SCAN+rVV10 run on trigonal SnVS3Se (P3m1) finished: energy of formation = -0.48 eV/atom
DFT-r2SCAN run on InGaAl2P3Sb (Cm) finished: energy of formation = -0.47 eV/atom
DFT-HSE06 run on orthorhombic Ti3O (Cmcm) finished: energy of formation = -1.21 eV/atom
SCAN run on rhombohedral NaPt2Se3 (R-3m) (remark: doubtful: it includes the strain energy of another functional's geometry) finished: energy of formation = -0.69 eV/atom